Calculated properties

(221̄) SnXe₇I₈F₅₆ surface (C2/m)
functional: r2SCAN+rVV10
E_surf: 0.1 J m-2

thallium bismuth telluride (Tl₃BiTe) (P2₁/m)
functional: r2SCAN+rVV10
shear modulus: 9 GPa
Young's modulus: 25 GPa

(311) ReTeSe surface (F4̄3m)
functional: DFT-r2SCAN
remark: may be polar
E_surf: 0.7 J m-2

scandium bismuth telluride (Sc₂BiTe) (Pbcm)
functional: r2SCAN+rVV10
r2SCAN full-QHA average linear CTE at 300 K: 12.1 ×10⁻⁶ K⁻¹
percentage of the positive CTE contribution offset by negative-Grüneisen modes at 300 K (r2SCAN): 0.00 %